Computed values

am-InGaZnO4, Zn atom (neighbours O at 1.91, 1.95, 2.01 and 2.12 Å; nearest metal Ga at 3.06 Å; 6.27 Å from the defect) at an O vacancy (charge +1; the missing O was bonded to 2 Ga and 1 Zn; nearest metals Ga at 1.1 Å, Zn at 2.1 Å, Ga at 2.8 Å, Ga at 3.0 Å and Ga at 3.2 Å) / LAK on r²SCAN geometries (remark: not checked against measurements; a learned potential made the glass; the isotropic part lacks core polarization; this form is never the stable one in HSE06) / isotropic ⁶⁷Zn hyperfine coupling 7.9 MHz / principal ⁶⁷Zn hyperfine value (smallest in size) 7.3 MHz / principal ⁶⁷Zn hyperfine value (middle in size) 7.5 MHz / principal ⁶⁷Zn hyperfine value (largest in size) 8.8 MHz
alpha-quartz SiO2 in P3221, Ga on Si's site, in its lowest form at each charge / DFT-r2SCAN (remark: not checked against measurements) / lowest principal value of the elastic dipole (positive if it expands the crystal) (charge -1, Fermi level at the valence band top) 0.7 eV / middle principal value of the elastic dipole (positive if it expands the crystal) (charge -1, Fermi level at the valence band top) 1.3 eV / highest principal value of the elastic dipole (positive if it expands the crystal) (charge -1, Fermi level at the valence band top) 4.6 eV